compound & space group & case & theory & remark & top optical phonon [cm-1] \\
\hline
Cd$_{2}$PbO$_{4}$ & C2/m & - & GGA-PBEsol & without LO-TO splitting & 557 \\
TiCr$_{5}$ & C2/m & - & MACE-MPA-0 (machine-learned potential) & without LO-TO splitting & 290 \\
Ba$_{3}$Al$_{4}$O$_{9}$ & R$\bar{3}$m & - & GGA-PBEsol & without LO-TO splitting & 708 \\
Tl$_{3}$In$_{2}$Cl$_{2}$Br$_{3}$ & Cm & (001) in-plane biaxial strain of -2.4% & r²SCAN & without LO-TO splitting & 129 \\
CsScCdBr6 & P312 & - & HSE06 & without LO-TO splitting & 254 \\
AlBiSe & P2$_{1}$/m & uniaxial [010] strain of +2.4% & r2SCAN+D3(BJ) & without LO-TO splitting & 388 \\
CsYHgF$_{6}$ & P312 & uniaxial [0001] strain of -1% & r²SCAN & without LO-TO splitting & 447 \\
α-SnS & - & P = 4.5 GPa & PET-OMAD-S (machine-learned potential) & without LO-TO splitting & 287 \\
La$_{2}$PtGe$_{3}$ & Imm2 & keeping the La$_{2}$PtSi$_{3}$ lattice & PET-OMAD-S (machine-learned potential) & without LO-TO splitting & 291 \\
LaTi2Ir3 & P4/mmm & - & GGA-PBEsol & without LO-TO splitting & 322 \\
Mg6GeO8 & Fm-3m & at 6 GPa & GGA-PBEsol & without LO-TO splitting & 615 \\
SrB$_{2}$PtO$_{6}$ & R$\bar{3}$ & P = 8 GPa & r²SCAN & without LO-TO splitting & 1319 \\
ZrNiAuAl & P$\bar{6}$m2 & - & EAM (force field) & without LO-TO splitting & 266 \\
Ca$_{2}$FeO$_{3}$ & P$\bar{3}$m1 & - & r²SCAN & without LO-TO splitting & 518 \\
Ga$_{4}$P$_{2}$AsSb & I$\bar{4}$ & - & r²SCAN & without LO-TO splitting & 361 \\
CaSn$_{2}$Sb & P4/mmm & - & MACE-MPA-0 (machine-learned potential) & without LO-TO splitting & 150 \\